Formula, Case, Functional, Largest lasting moment of a d shell in the paramagnet [μB], Largest instantaneous moment of a d shell [μB], Mass enhancement of the quasiparticles
Ti2AlN MAX phase, "+3.38% shear, axes [0001] and [11-20]", PBEsol+DMFT, 0.070, 1.552, 1.164